formula & symmetry & system & theory & remark & result \\
\hline
nickeline (nickel arsenide) & P63/mmc, hexagonal & (10-10) surface plane, 15.6-Å-thick slab & DFT (r2SCAN) & - & electronic DOS in a window of about ±0.2 eV centered on the Fermi energy 0.518 states/eV per atom \\
GaSbTe3 & R3m, rhombohedral & - & PBE+D3(BJ) & - & electronic DOS in a window of about ±0.2 eV centered on the Fermi energy 0.328 states/eV per atom \\
Si3C(11-20) & P3m1, trigonal & 5.1-Å-thick slab & DFT (r2SCAN) & - & electronic DOS in a window of about ±0.2 eV centered on the Fermi energy 0.448 states/eV per atom \\
CaF2-type iron disilicide(111) & - & 9.3-Å-thick slab & RPBE & - & electronic DOS in a window of about ±0.2 eV centered on the Fermi energy 0.716 states/eV per atom; maximum atom-resolved spin moment 0.000 μB \\
Hf2TiN3(10-10) & P-3m1, trigonal & 8.2-Å-thick slab & DFT (PBE) & - & electronic DOS in a window of about ±0.2 eV centered on the Fermi energy 0.462 states/eV per atom \\
titanium monoxide & - & (10-11)-oriented film, with a thickness of about 7 Å & DFT (LDA) & - & electronic DOS in a window of about ±0.2 eV centered on the Fermi energy 0.571 states/eV per atom \\
MoGeSi(110) & C2/m, monoclinic & 9.0-Å-thick slab & DFT (r2SCAN) & - & electronic DOS in a window of about ±0.2 eV centered on the Fermi energy 0.486 states/eV per atom \\
TiCrAlC(10-10) & P-3m1, trigonal & 12.8-Å-thick slab & DFT (r2SCAN) & doubtful & electronic DOS in a window of about ±0.2 eV centered on the Fermi energy 0.734 states/eV per atom \\
hafnium silicon telluride(100) & P4/nmm, tetragonal & 7.3-Å-thick slab & DFT (PBE) & doubtful & electronic DOS in a window of about ±0.2 eV centered on the Fermi energy 0.405 states/eV per atom \\
elemental silver & - & (0001)-oriented film, around 7 angstroms thick, outermost silver swapped out for copper & PBE+D4 & doubtful & electronic DOS in a window of about ±0.2 eV centered on the Fermi energy 0.350 states/eV per atom \\
TlPb(11-20) & R-3m, rhombohedral & 10.3-Å-thick slab & DFT (LDA) & - & electronic DOS in a window of about ±0.2 eV centered on the Fermi energy 0.416 states/eV per atom \\
Mo3CrN4(11-20) & P-6m2, hexagonal & 7.0-Å-thick slab & DFT (r2SCAN) & doubtful & electronic DOS in a window of about ±0.2 eV centered on the Fermi energy 0.546 states/eV per atom \\